Computed values

formula; symmetry; case; functional; remark; result
RbMoPO5Cl; P4/nmm; (100) surface, 9.7 Å film; HSE06; -; ionization energy 6.6 eV
Nb₆Mo₆Pb₂SiGe; R3, No. 146; -; PBEsol; -; "density of states within about 0.4 eV of the Fermi level 0.479 states/eV per atom; shear modulus (Hill average) 101.1 GPa; Young's modulus (Hill average) 261.6 GPa; elastic constant C11 341.6 GPa; elastic constant C12 140.4 GPa; elastic constant C13 152.5 GPa"
(010)-oriented Zr₂TiC₂ surface; C2/m, No. 12; 4.7 Å thick; r²SCAN+SOC; -; work function 3.5 eV
Sc2RuNi; Fm-3m; Lu substituting for Sc, 1 in 16; r2SCAN; -; substitution energy 0.3 eV
(110)-oriented Y₂CoZn surface; Fm3̄m, No. 225; 9.6 Å thick; r2SCAN; -; surface energy 1.2 J/m²
Nb2Mo2S3Se5; P3m1; Sb substituting for Se (site 2 of 5), 1 in 15; HSE06; -; density of states within about 0.4 eV of the Fermi level 0.501 states/eV per atom
MnNiS₄; C2/m, No. 12; sheet, thickness 1 layer; r²SCAN+rVV10; -; ionization energy 5.9 eV
Ta2Nb4As3P3; Cm; W substituting for Nb (site 1 of 4), 1 in 12; HISS; -; density of states within about 0.4 eV of the Fermi level 0.191 states/eV per atom
UWC2; Pnma; -; r²SCAN+rVV10+SOC; doubtful: it includes the strain energy of another functional's geometry; formation energy -0.5 eV per atom
Co₂CuAl₃; P4/mmm, No. 123; Mn_Cu center, sublattice concentration 1/4; PBEsol; -; density of states within about 0.4 eV of the Fermi level 0.487 states/eV per atom
(100)-oriented WMo₂Ge₄Si₂ surface; Fmm2, No. 42; 9.2 Å thick; r2SCAN; -; density of states within about 0.2 eV of the Fermi level 0.561 states/eV per atom
FeRh₅Pt₄; P4/mmm, No. 123; -; PBEsol; not the ground state; "density of states within about 0.2 eV of the Fermi level 1.535 states/eV per atom; spin polarisation near the Fermi level 3.77 %; shear modulus (Hill average) 126.4 GPa; Young's modulus (Hill average) 328.4 GPa; elastic constant C11 465.0 GPa; elastic constant C12 145.2 GPa"